Computed values

K$_2$Ca$_2$NpO$_6$ [No. 12] by r2SCAN shifted to the HSE06 gap -> RI (long-wavelength limit) 1.77, high-frequency relative permittivity 3.12, n(589 nm) 1.80, birefringence Δn at long wavelengths 0.095, Δn(589 nm) 0.103, Abbe no. 37
(HPOCl$_3$)(AsF$_6$) [No. 62] by r2SCAN+rVV10 -> shortest H–O distance 1.02 Å, shortest H–F distance 1.47 Å, shortest P–O distance 1.52 Å, shortest As–F distance 1.72 Å, shortest P–Cl distance 1.95 Å
Ba$_2$CaAs$_2$ [No. 14] by r2SCAN+rVV10 -> average volume per atom 35 Å³ per atom
MgHfPdPt [No. 216] by r²SCAN -> shortest Hf–Pd distance 2.80 Å, shortest Mg–Pd distance 2.80 Å, shortest Mg–Pt distance 2.80 Å
SrMnAsF [P4/nmm] by HSE -> theoretical energy band gap 1.9 eV
AcNiF6 [C2/m] by r2SCAN+U -> average volume per atom 13 Å³ per atom
Sr$_3$Au$_2$Zn$_9$ [No. 71] by r²SCAN -> DOS at the Fermi level (SOC included) 0.34 per eV per atom
Sr$_2$Sn$_3$Ge [No. 25] by r²SCAN -> CIELAB lightness L* 73, a* value -4, CIELAB b* -4, chroma (C*$_{ab}$) 6